At the AM05 level, hafnium gallium carbide (Hf2GaC) in R3m (pressurized to 8 GPa) (remark: doubtful: the average over energy may be far from the value at the Fermi level itself, and can even change the other way) shows an electronic density of states near the Fermi level (within about 0.2 eV) of 0.281 states/eV per atom.
At the DFT (PBEsol) level, P2O2Se in I4/mmm shows an electronic density of states near the Fermi level (within about 0.2 eV) of 0.144 states/eV per atom.
At the DFT-LDA level, chromium molybdenum germanide (Cr3Mo3Ge2) in R32 shows an electronic density of states near the Fermi level (within about 0.2 eV) of 0.681 states/eV per atom.
According to DFT (r2SCAN), Ta2Cr intermetallic in I4/mmm (+0.5% strain applied along the [110] axis) has an electronic density of states near the Fermi level (within about 0.2 eV) of 1.114 states/eV per atom, an average Fermi velocity of 3.821 10⁵ m/s, an E_strain of 0.111 meV/atom and a stress along the uniaxial loading direction (positive for tension) of 0.395 GPa.
According to hybrid DFT (HSE06), 1T-chromium ditelluride has an electronic density of states near the Fermi level (within about 0.2 eV) of 0.344 states/eV per atom, a spin polarization P close to the Fermi level of 13.13 % and a largest single-site spin moment (m_max) of 3.247 Bohr magnetons.
At the hybrid DFT (HSE06) level, Fe3Co4Mn3 intermetallic in P3m1 shows an electronic density of states near the Fermi level (within about 0.2 eV) of 0.311 states/eV per atom, a spin polarization P close to the Fermi level of -23.86 % and a largest single-site spin moment (m_max) of 3.931 Bohr magnetons.
According to HSE12s, cubic LaCuO3 (pressurized to 16 GPa) has an electronic density of states near the Fermi level (within about 0.2 eV) of 0.163 states/eV per atom.
At the DFT (PBEsol) level, Co2NiAl5 intermetallic in R-3m (pressurized to 4.5 GPa) shows an electronic density of states near the Fermi level (within about 0.2 eV) of 0.818 states/eV per atom, a spin polarization P close to the Fermi level of -45.36 % and a largest single-site spin moment (m_max) of 1.193 Bohr magnetons.
According to hybrid DFT (HSE06), orthorhombic molybdenum monoboride ((100) in-plane biaxial strain of +0.5%) has an electronic density of states near the Fermi level (within about 0.2 eV) of 0.344 states/eV per atom, an average Fermi velocity of 7.292 10⁵ m/s, an E_strain of 1.046 meV/atom and an average in-plane stress (tensile positive) of 3.385 GPa.
According to r2SCAN-L, B2 TaRu in Pm-3m has an electronic density of states near the Fermi level (within about 0.2 eV) of 1.609 states/eV per atom and an average Fermi velocity of 3.289 10⁵ m/s.
According to DFT (PBEsol), LaSr3Pd intermetallic in I4mm has an electronic density of states near the Fermi level (within about 0.2 eV) of 1.085 states/eV per atom, a Voigt–Reuss–Hill shear modulus of 10.80 GPa, an E_Hill of 27.00 GPa, an elastic stiffness constant C11 of 39.04 GPa, an elastic stiffness constant C12 of 12.44 GPa and an elastic stiffness constant C13 of 10.00 GPa.
At the vdW-DF3-opt2 level, SrTiH4 in R-3m (at 4 GPa) shows an electronic density of states near the Fermi level (within about 0.2 eV) of 0.344 states/eV per atom.
According to DFT (r2SCAN), In4NPAs2 in P3m1 (pressurized to 4 GPa) has an electronic density of states near the Fermi level (within about 0.2 eV) of 0.075 states/eV per atom.
According to DFT (PBEsol), vanadium manganese selenide (VMn3Se6) in R-3 ((0001) in-plane biaxial strain of -0.8%) has an electronic density of states near the Fermi level (within about 0.2 eV) of 0.646 states/eV per atom, a spin polarization P close to the Fermi level of -6.44 %, a largest single-site spin moment (m_max) of 2.619 Bohr magnetons, an E_strain of 0.665 meV/atom and an average in-plane stress (tensile positive) of -0.918 GPa.
According to rev-vdW-DF2, VReSe3Te in Pm ((001) in-plane biaxial strain of -1%) has an electronic density of states near the Fermi level (within about 0.2 eV) of 0.404 states/eV per atom, an E_strain of 2.022 meV/atom and an average in-plane stress (tensile positive) of -1.599 GPa.
According to TASK, NiAs-type AuSn (-0.75% strain applied along the [0001] axis) has an electronic density of states near the Fermi level (within about 0.2 eV) of 0.289 states/eV per atom and an average Fermi velocity of 13.11 10⁵ m/s.
At the r2SCAN+D3(BJ) level, Ta2SnS4Se2 in P3m1 shows an electronic density of states near the Fermi level (within about 0.2 eV) of 0.640 states/eV per atom.
According to DFT (PBEsol), sodium manganese arsenide (NaMnAs2) in I4/mmm (pressurized to 1.5 GPa) has an electronic density of states near the Fermi level (within about 0.2 eV) of 0.420 states/eV per atom and a largest single-site spin moment (m_max) of 2.375 Bohr magnetons.
According to hybrid DFT (HSE06), tungsten titanium selenide (WTiSe4) in Cmmm has an electronic density of states near the Fermi level (within about 0.2 eV) of 0.539 states/eV per atom.
At the r2SCAN+SOC level, Ta5W2 in C2/m (-1.5% biaxial strain in the (001) plane) shows an electronic density of states near the Fermi level (within about 0.2 eV) of 0.885 states/eV per atom.
At the DFT-LDA level, Sc4MnPd2Zn intermetallic in R-3m shows an electronic density of states near the Fermi level (within about 0.2 eV) of 0.751 states/eV per atom.
At the TPSS level, Zr2TiCN2 in P3m1 shows an electronic density of states near the Fermi level (within about 0.2 eV) of 0.327 states/eV per atom.
At the DFT (r2SCAN) level, full-Heusler MnRh2Si shows an electronic density of states near the Fermi level (within about 0.2 eV) of 0.291 states/eV per atom, an average Fermi velocity of 5.537 10⁵ m/s, a spin polarization P close to the Fermi level of 71.55 %, a Voigt–Reuss–Hill shear modulus of 73.18 GPa, an E_Hill of 198.3 GPa and an elastic stiffness constant C11 of 285.8 GPa.
According to DFT (r2SCAN), uranium cobalt germanide (UCo2Ge2) in I4/mmm ((001) biaxial strain, ε∥ = +2.4%, ε⊥ = 0) has an electronic density of states near the Fermi level (within about 0.2 eV) of 1.113 states/eV per atom, a spin polarization P close to the Fermi level of 45.10 % and a largest single-site spin moment (m_max) of 2.354 Bohr magnetons.
According to WC, nickel selenide (Ni2Se3) in R-3 ((0001) biaxial strain, ε∥ = -1.5%, ε⊥ = 0) has an electronic density of states near the Fermi level (within about 0.2 eV) of 0.599 states/eV per atom.
According to WC, platinum palladium nickel germanide (PtPd2NiGe4) in Pm (ε = +4.5% along [001], all other strain components zero) has an electronic density of states near the Fermi level (within about 0.2 eV) of 0.350 states/eV per atom, an E_strain of 17.60 meV/atom and a stress along the uniaxial loading direction (positive for tension) of 7.289 GPa.
According to hybrid DFT (HSE06), GdLi2Au3 intermetallic in P4/mmm has an electronic density of states near the Fermi level (within about 0.2 eV) of 0.354 states/eV per atom, a spin polarization P close to the Fermi level of 11.55 % and a largest single-site spin moment (m_max) of 7.184 Bohr magnetons.
At the vdW-DF3-opt1 level, Hg6Cu intermetallic in R-3m shows an electronic density of states near the Fermi level (within about 0.2 eV) of 0.293 states/eV per atom.
According to hybrid DFT (HSE06), hafnium platinum silicide (Hf2PtSi2) in C2/m (lattice parameters set to Hf2NiSi2 values) has an electronic density of states near the Fermi level (within about 0.2 eV) of 0.343 states/eV per atom.
At the r2SCAN+rVV10 level, V4Mn in I4/m shows an electronic density of states near the Fermi level (within about 0.2 eV) of 1.035 states/eV per atom.
At the DFT-LDA level, Mn2SiGe in P21 shows an electronic density of states near the Fermi level (within about 0.2 eV) of 0.825 states/eV per atom, a spin polarization P close to the Fermi level of -27.73 % and a largest single-site spin moment (m_max) of 0.958 Bohr magnetons.
At the DFT (PBEsol) level, barium calcium manganese arsenide (BaCaMn4As4) in Pm (remark: not the ground state) shows an electronic density of states near the Fermi level (within about 0.2 eV) of 0.921 states/eV per atom, a spin polarization P close to the Fermi level of -16.31 % and a largest single-site spin moment (m_max) of 2.932 Bohr magnetons.